[r2SCAN+SOC] IrB (iridium monoboride) in P4/nmm, #129, (100) surface, d_slab = 12.8 Å: surface energy = 2.43 J/m²
[DFT (r2SCAN)] In3PAs2 in Pm, Fe substituting for In (site 3 of 6), 4.17% Fe: total magnetic moment per cell = 5 μB, highest spin moment of any atom = 3.590 μB
[PBEsol+D3(BJ)] LiBeN in P21/c, (001) surface, 9.4 Å film (remark: doubtful: it includes the strain energy of another functional's geometry): surface energy = 3.12 J/m²
[MS1] Cu2SSe3SnZn in P1, #1, Pb atom occupying a Sn lattice site (Pb_Sn), 1 out of 4 (remark: doubtful: it includes the strain energy of another functional's geometry): ΔE_sub = 0.59 eV
[hybrid DFT (HSE06)] CdCs2K2P2 (11-20) surface in R-3m, #166, d_slab = 14.4 Å: mean nearest-neighbour (NN) spacing = 2.984 Å, slab thickness d between the centres of the outermost atoms = 12.19 Å, min. internuclear distance = 2.400 Å
[DFT-PBEsol] V5Mo in C2/m, (110) surface, 11.0 Å film: surface energy = 3.09 J/m²
[hybrid DFT (HSE06)] Bi2Se3 (bismuth selenide) in P2_1/m, #11: heat of formation = -0.39 eV per atom [expt.: Bi2Se3 (R-3m): formation enthalpy -33.9 kcal/mol (298 K, free-energy function of solid estimated, Knudsen effusion)]
[r2SCAN-L] Rh2Ni2AsP in P4mm: volume per atom = 12.7 Å³/atom